DFT results

Task: estimate the hybrid DFT (HSE06) result for antiperovskite Rb3AuO (space group Pm-3m, cubic).
Answer: Heyd–Scuseria–Ernzerhof (HSE06) bulk modulus B 17 GPa, elastic shear modulus μ at the HSE06 level 10 GPa and HSE06 Young's modulus 26 GPa

Q: What does hybrid DFT (HSE06) give for V2SiO4 (space group Pnma, orthorhombic)?
A: The average altermagnetic splitting ⟨ΔE⟩ from HSE06 is 0.003 eV.

Q: What does r2SCAN+rVV10 give for CuPtS2 (space group P42/m)?
A: The crystal density is 8.01 g/cc, the formation energy ΔEcp relative to the most competing phases is 75 meV atom⁻¹, the energy of cohesion is 4.43 eV/atom and the DOS at the Fermi level is 0.49 per eV per atom.

Q: What does DFT (PBEsol) give for Zr2VAl3 (space group P63/mmc, hexagonal)?
A: The crystal density is 5.00 g/cc and the DOS at the Fermi level is 0.64 per eV per atom.

Task: estimate the r2SCAN+rVV10 result for In2CrTe6 (space group P21/c, monoclinic).
Answer: magnetic moment per atom 0.00 μB/atom

Q: What does DFT (r2SCAN) give for the (010) surface of TaNb7Mn16Sn8 (space group Pmm2)?
A: The surface energy is 1.41 J/m^2.

Q: What does DFT (r2SCAN) give for Fe3Co4Sb (space group P4/mmm, tetragonal)?
A: The calculated VBM–CBM gap is 0.00 eV.

Q: What does DFT (r2SCAN) give for PdHf2O6 (space group P42/mnm)?
A: The volume per atom is 12.0 Å³/atom.

Q: What does r2SCAN+U give for Sc2V3O6 (space group Pnma, orthorhombic)?
A: The bulk modulus K is 155 GPa.

Task: estimate the DFT (r2SCAN) result for Y3ScO6 (space group R3, rhombohedral).
Answer: bulk modulus K 155 GPa

Q: What does DFT (r2SCAN) give for Co3IrPt2 (space group P4/mmm, tetragonal)?
A: The maximum local magnetic moment is 2.24 μB, the saturation magnetisation μ_0M_s is 1.17 T, the unsigned degree of spin polarisation at EF is 50 % and the E(lowest non-FM order) − E(FM) is 7 meV per magnetic atom.

Q: What does r2SCAN+rVV10 give for NdBiPtO6 (space group P321) (no spin)?
A: The volume per atom is 13.7 Å³/atom.

Q: What does DFT (r2SCAN) give for CaNb3O6 (space group Immm, orthorhombic) (remark: not an altermagnet)?
A: The degree of spin polarisation of a current flowing in the best direction is 0.00 %, the maximal altermagnetic spin-splitting energy is 0.00 eV and the avg. altermagnetic splitting ΔE_avg is 0.000 eV.

Task: estimate the DFT (r2SCAN) result for WRe3 (space group P42/mmc, tetragonal).
Answer: shear elastic modulus 138 GPa and modulus of elasticity 368 GPa

Q: What does DFT (r2SCAN) give for tetragonal CsN3 (nonmagnetic calculation)?
A: The formation enthalpy is -0.19 eV/atom.
As measured, CsN3 (tetragonal, I4/mcm) has a formation enthalpy of -20 kJ/mol.

Q: What does DFT (r2SCAN) give for CuIn2GeO6 (space group Ibca, orthorhombic)?
A: The maximum local magnetic moment is 0.67 μB, the saturation magnetisation μ_0M_s is 0.00 T and the E(lowest non-FM order) − E(FM) is -4 meV per magnetic atom.

Task: estimate the DFT (r2SCAN) result for Nb2Fe (space group Imma, orthorhombic).
Answer: maximum local magnetic moment 2.24 μB, saturation magnetisation μ_0M_s 0.28 T, unsigned degree of spin polarisation at EF 12 % and E(lowest non-FM order) − E(FM) 15 meV per magnetic atom

Q: What does DFT (r2SCAN) give for Ba2SrCa2(BO3)3Cl (space group C2, monoclinic) (nonmagnetic calculation)?
A: The volume per atom is 14.9 Å³/atom.

Task: estimate the DFT (r2SCAN) result for V9Os3Ir2B22 (space group P-6m2, hexagonal).
Answer: bulk modulus K 304 GPa

Q: What does revTPSS give for Ti2VMn (space group Fm-3m)?
A: The formation enthalpy is -0.05 eV/atom.

Task: estimate the GW (G₀W₀@r2SCAN) result for AlO(NO3) (space group P63/m) (start: r²SCAN).
Answer: calculated VBM–CBM gap 7.68 eV

Task: estimate the DFT (r2SCAN) result for Er2Al3N5 (space group Pmn21, orthorhombic).
Answer: volume per atom 11.9 Å³/atom

Task: estimate the DFT (r2SCAN) result for InW2N5 (space group Pnnm, orthorhombic).
Answer: magnetic moment per atom 0.00 μB/atom

Q: What does r2SCAN+U give for Fe2MoO6 (space group Cmc21, orthorhombic)?
A: The crystal density is 3.78 g/cc and the formation energy ΔEcp relative to the most competing phases is 108 meV atom⁻¹.

Q: What does DFT (r2SCAN) give for Cr8B (space group P63mc, hexagonal)?
A: The formation enthalpy is 0.12 eV/atom.

Task: estimate the G₀W₀@r2SCAN result for K3AsTeS3 (space group Pnma, orthorhombic) (start: r²SCAN).
Answer: minimum direct G0W0 band gap (r2SCAN starting point) 3.75 eV and G₀W₀/r²SCAN gap difference Eg(direct) − Eg(fundamental) 0.00 eV

Task: estimate the r2SCAN+rVV10 result for NiPtS2 (space group Pmmm, orthorhombic).
Answer: volume per atom 16.9 Å³/atom

Q: What does diffusion Monte Carlo on cohesion (with LDA's fixed nodes, against r2SCAN) give for Si(SeO3)2 (space group P63mc)?
A: The DMC correction to E_coh is -0.18 eV/atom.

Task: estimate the DFT (PBEsol) result for the (150) YFeSi2 surface (space group Cmcm, orthorhombic) (nonmagnetic calculation).
Answer: surface energy 1.66 J/m^2

Task: estimate the DFT (r2SCAN) result for PdB3 (space group P-3m1, trigonal).
Answer: crystal density 6.48 g/cc, formation energy ΔEcp relative to the most competing phases 90 meV atom⁻¹, energy of cohesion 5.68 eV/atom and DOS at the Fermi level 0.09 per eV per atom

Task: estimate the DFT (r2SCAN) result for Sc2CrMoN4 (space group P1, triclinic).
Answer: formation enthalpy -1.40 eV/atom

Task: estimate the DFT (r2SCAN) result for W3SiN6 (space group P31m).
Answer: DOS at the Fermi level 0.02 per eV per atom